We ran ωB97M-V//ωB97X-D3(BJ) on the gas-phase dissociation In(vinyl)3 → In(vinyl)2 + C2H3 (remark: not checked against measurements) and found that its 0 K bond dissociation energy is 3.12 eV.

We ran ωB97M-V//ωB97X-D3(BJ) on the dissociation of gaseous ScBr into Sc and Br atoms (remark: not checked against measurements; includes a large, rough spin-orbit shift; a ground state's spin is unsure) and found that its 0 K bond dissociation energy is 3.69 eV.

When CH₂SiH₃(g) dissociating to SiH₃(g) and CH₂(g) (parent molecule: silylmethyl radical) is calculated with B2GP-PLYP-D3(BJ)//ωB97X-D3(BJ) (remark: not checked against measurements), the 0 K bond dissociation energy is 4.12 eV.

We ran r²SCAN-D4//ωB97X-D3(BJ) on cleavage of the RuO₂–I bond in gas-phase RuO₂I (remark: not checked against measurements) and found that its 0 K bond dissociation energy is 2.84 eV.

We ran CCSD(T)//ωB97X-D3(BJ) on the gas-phase dissociation BClI2 → BClI + I (remark: not checked against measurements) and found that its 0 K bond dissociation energy is 3.30 eV.

We ran PBE0-D3(BJ)//ωB97X-D3(BJ) on cleavage of the ZrBr₃–Cl bond in gas-phase ZrClBr₃ (remark: not checked against measurements) and found that its 0 K bond dissociation energy is 4.85 eV.

We ran ωB97M-V//ωB97X-D3(BJ) on the gas-phase dissociation ZrCl3(OPh) → ZrCl3 + OPh (remark: not checked against measurements) and found that its 0 K bond dissociation energy is 4.18 eV.

When cleavage of the Mg(SH)–Cl bond in gas-phase MgCl(SH) is calculated with r²SCAN-D4//ωB97X-D3(BJ) (remark: not checked against measurements), the 0 K bond dissociation energy is 4.71 eV.

We ran ωB97M-V//ωB97X-D3(BJ) on the gas-phase dissociation Ru(acac)(cod) → Ru(acac) + cod (acac: acetylacetonato, cod: 1,5-cyclooctadiene) (remark: not checked against measurements; a ground state's spin is unsure) and found that its 0 K bond dissociation energy is 3.69 eV.

When cleavage of the Hf(NH₂)–Cl bond in gas-phase HfCl(NH₂) is calculated with B2GP-PLYP-D3(BJ)//ωB97X-D3(BJ) (remark: not checked against measurements; the spin-orbit correction may lower a closed shell slightly too much), the 0 K bond dissociation energy is 5.25 eV.

We ran B2GP-PLYP-D3(BJ)//ωB97X-D3(BJ) on cleavage of the NbFCl₃–Cl bond in gas-phase NbFCl₄ (remark: not checked against measurements) and found that its 0 K bond dissociation energy is 3.17 eV.

When cleavage of the PFBr–F bond in gas-phase PF₂Br is calculated with CCSD(T)//ωB97X-D3(BJ) (remark: not checked against measurements), the 0 K bond dissociation energy is 5.25 eV.

We ran B2GP-PLYP-D3(BJ)//ωB97X-D3(BJ) on the reaction Rh(PH₃)(g) → Rh(g) + PH₃(g) (remark: not checked against measurements; a ground state's spin is unsure; an atom's spin-orbit lowering may be too small) and found that its 0 K bond dissociation energy is 2.01 eV.

We ran B2GP-PLYP-D3(BJ)//ωB97X-D3(BJ) on CuCl(CO)(g) dissociating to CuCl(g) and CO(g) (remark: not checked against measurements) and found that its 0 K bond dissociation energy is 1.92 eV.

We ran B2GP-PLYP-D3(BJ)//ωB97X-D3(BJ) on W(CF₃)Cl₅(g) dissociating to WCl₅(g) and CF₃(g) (remark: not checked against measurements) and found that its 0 K bond dissociation energy is 1.03 eV.

When WCl₅(AsH₃)(g) dissociating to WCl₅(g) and AsH₃(g) is calculated with ωB97M-V//ωB97X-D3(BJ) (remark: not checked against measurements), the 0 K bond dissociation energy is 0.48 eV.